Computed values

compound & space group & system & functional & remark & result \\
\hline
CrRuP & Pnma & at 7.5 GPa & rSCAN & - & magnetic moment per atom 0.0 Bohr magnetons per atom \\
La$_{2}$Ir$_{3}$AlSi$_{4}$ & P$\bar{4}$m2 & at 1.5 GPa & LDA & - & DOS within ~0.2 eV of E$_{F}$ 0.660 states/eV per atom \\
Ti$_{3}$B$_{2}$O & Immm & - & HSE06 & doubtful: it includes the strain energy of another functional's geometry & ΔE relative to the C2/m configuration -34.31 meV per atom \\
VTa$_{2}$TiN$_{4}$ & P3m1 & - & MACE-MPA-0 (machine-learned potential) & - & isotropic shear modulus μ (Hill approximation) 147.8 GPa; VRH Young's modulus 386.1 GPa; C$_{11}$ 570.1 GPa; C$_{12}$ 208.8 GPa; C$_{13}$ 207.8 GPa; C$_{33}$ 607.9 GPa \\
CoNiPt2 & Pmmm & Pmmm order with 50% unlike pairs & WC & - & computed band gap 0.0 eV \\
SnMoSe$_{4}$ & Cm & at 4 GPa & rev-vdW-DF2 & - & spectral reflectance at 589 nm 46.69 %; refractive index n (λ = 589 nm) 2.896; extinction coefficient κ (λ = 589 nm) 2.559; refractive index n (λ = 193 nm) 1.258; extinction coefficient κ (λ = 193 nm) 2.273 \\
HfTi$_{3}$SiC$_{2}$ & Cmcm & - & MACE-MPA-0 (machine-learned potential) & - & bulk modulus B 187 GPa \\
VCr$_{4}$Mo$_{2}$ & R$\bar{3}$m & - & LDA & - & computed band gap 0.0 eV \\
SrPbO2 & P-3m1 & - & MACE-MPA-0 (machine-learned potential) & without LO-TO splitting & top zone-centre optical mode 432 1/cm \\
NbCo$_{3}$NiAg & Cm & 33% unlike-species pairs, Cm ordering & MACE-MPA-0 (machine-learned potential) & - & heat of formation 0.0 eV per atom \\
tetragonal Br$_{2}$FHPb$_{2}$ & No. 115 & - & PBEsol & doubtful: it relaxed to a cell whose proportions differ from the given one's by over 8%; without LO-TO splitting & top zone-centre optical mode 690 1/cm \\
Al$_{3}$N$_{2}$As & I$\bar{4}$m2 & - & PBEsol & - & C$_{33}$ 136.7 GPa; C$_{44}$ 83.05 GPa; Poisson's ratio (Voigt–Reuss–Hill average) 0.335; calculated Vickers hardness (empirical relation) 7.591 GPa; isotropic aggregate V$_{P}$ 7.372 km s⁻¹; shear sound speed (polycrystalline) 3.676 km s⁻¹ \\
Sn$_{2}$BiNbO$_{6}$ & R3 & - & AK13 & - & harmonic average of the effective mass of holes over crystal directions 0.763 mₑ \\
CoVO$_{4}$ & Cmmm & -2% (100) biaxial strain & PBEsol & - & DOS within ~0.2 eV of E$_{F}$ 0.475 states/eV per atom; E$_{strain}$ 15.68 meV per atom; mean in-plane stress σ$_{∥}$ (positive = tensile) -14.19 GPa \\
Ta$_{2}$NbWCo$_{8}$ & P$\bar{4}$m2 & - & r²SCAN & - & lattice parameter a 4.694 Å; c-axis length 6.645 Å; ρ 12.59 g cm⁻³; mean nearest-neighbour (NN) spacing 2.456 Å \\
AgLi$_{2}$LaBi$_{2}$ & P$\bar{3}$m1 & - & r²SCAN & - & electron effective mass 0.28 mₑ \\